Computed values

Task: estimate the r2SCAN result for the P42/mnm phase of SnO2 in which molybdenum substitutes for 3.12% of the tin atoms (8.6×10²⁰ dopants per cm³) (periodic array of neutral dopants, at the undoped r2SCAN lattice, no spin-orbit coupling) (remark: not checked against measurements; dopant states pin the Fermi level, so the carrier count is an estimate).
Answer: εF − εc for rigid undoped-host bands at matched electron concentration 0.299 eV and electronic density of states at EF from the undoped band structure, rigidly filled with the same number of conduction electrons 4.7e+20 per eV per cm³

Q: What does HSE06 on r²SCAN geometries give for Te-substituted InP (F-43m, P-site dopant fraction 6.25%, dopant concentration 1.2×10²¹ cm⁻³) (periodic array of neutral dopants, at the undoped r2SCAN+rVV10 lattice, no spin-orbit coupling) (remark: not checked against measurements; the sampled k-points may miss some valleys)?
A: The Fermi level relative to the conduction band minimum is 1.073 eV.

Task: estimate the LAK on r²SCAN geometries result for I-doped ZnO (P63mc, 6.25% of O sites substituted, 2.6×10²¹ cm⁻³) (periodic array of neutral dopants, at the undoped r2SCAN lattice, no spin-orbit coupling) (remark: not checked against measurements; the Fermi level is uncertain).
Answer: Fermi level relative to the conduction band minimum 1.581 eV

Task: estimate the LAK on r²SCAN geometries result for P42/mnm SnO2 with [P_Sn] = 1.1×10²¹ cm⁻³ (4.17% of Sn sites) (periodic array of neutral dopants, at the undoped r2SCAN lattice, no spin-orbit coupling) (remark: not checked against measurements).
Answer: εF − εc for rigid undoped-host bands at matched electron concentration 1.250 eV and electronic density of states at EF from the undoped band structure, rigidly filled with the same number of conduction electrons 1.8e+21 per eV per cm³

Q: What does r2SCAN give for β-Ga2O3 (C2/m) with Ce on 4.17% of the Ga sites (1.6×10²¹ cm⁻³) (periodic array of neutral dopants, site beside 6 O, at the undoped r2SCAN lattice, site symmetry m, no spin-orbit coupling) (remark: not checked against measurements; dopant states pin the Fermi level, so the carrier count is an estimate)?
A: The εF − εc for rigid undoped-host bands at matched electron concentration is 0.566 eV and the electronic density of states at EF from the undoped band structure, rigidly filled with the same number of conduction electrons is 9.7e+20 per eV per cm³.

Task: estimate the r2SCAN result for β-phase Ga2O3 (C2/m) at a doping level of 1.6×10²¹ cm⁻³ (H substituting for 2.78% of the O atoms) (periodic array of neutral dopants, site beside 3 Ga (1 of them tetrahedral), at the undoped r2SCAN lattice, site symmetry m, no spin-orbit coupling) (remark: not checked against measurements; another form is close in energy, and other methods may prefer it).
Answer: εF − εc for the undoped host with a jellium background at matched electron concentration 1.364 eV

Task: estimate the r2SCAN result for Ge (Fd-3m) with Te on 3.12% of the Ge sites (1.4×10²¹ cm⁻³) (periodic array of neutral dopants, at the undoped r2SCAN lattice, no spin-orbit coupling, conduction band edge taken at L) (remark: not checked against measurements).
Answer: εF − εc for rigid undoped-host bands at matched electron concentration 0.675 eV and electronic density of states at EF from the undoped band structure, rigidly filled with the same number of conduction electrons 1.1e+22 per eV per cm³

Q: What does TASK on r²SCAN geometries give for Sn-doped GaN (P63mc, 1.39% of Ga sites substituted, 6.1×10²⁰ cm⁻³) (periodic array of neutral dopants, at the undoped r2SCAN lattice, no spin-orbit coupling) (remark: not checked against measurements)?
A: The εF − εc for rigid undoped-host bands at matched electron concentration is 0.943 eV and the electronic density of states at EF from the undoped band structure, rigidly filled with the same number of conduction electrons is 1.3e+21 per eV per cm³.

Task: estimate the TASK on r²SCAN geometries result for P-4m2 Si3Ge with 2.5×10²⁰ Bi atoms/cm³ occupying 0.694% of the Si positions (ordered alloy, periodic array of neutral dopants, site beside 2 Si and 2 Ge, at the undoped r2SCAN lattice, site symmetry mm2, no spin-orbit coupling) (remark: not checked against measurements; another form is close in energy, and other methods may prefer it).
Answer: εF − εc for rigid undoped-host bands at matched electron concentration 0.297 eV and electronic density of states at EF from the undoped band structure, rigidly filled with the same number of conduction electrons 2.2e+21 per eV per cm³

Q: What does LAK on r²SCAN geometries give for P-4m2 Si3Ge with 1.9×10²⁰ As atoms/cm³ occupying 1.56% of the Ge positions (ordered alloy, periodic array of neutral dopants, at the undoped r2SCAN lattice, no spin-orbit coupling) (remark: not checked against measurements; the sampled k-points may miss some valleys)?
A: The Fermi level relative to the conduction band minimum is 0.205 eV.

Q: What does r2SCAN give for bulk Si (Fd-3m) containing Sb_Si defects at a site fraction of 0.781% (3.9×10²⁰ cm⁻³) (periodic array of neutral dopants, at the undoped r2SCAN lattice, no spin-orbit coupling) (remark: not checked against measurements)?
A: The εF − εc for rigid undoped-host bands at matched electron concentration is 0.163 eV and the electronic density of states at EF from the undoped band structure, rigidly filled with the same number of conduction electrons is 4.4e+21 per eV per cm³.

Q: What does TASK on r²SCAN geometries give for Mo-doped ZnO (P63mc, 2.08% of Zn sites substituted, 8.8×10²⁰ cm⁻³) (periodic array of neutral dopants, at the undoped r2SCAN lattice, no spin-orbit coupling) (remark: not checked against measurements)?
A: The εF − εc for the undoped host with a jellium background at matched electron concentration is 1.419 eV.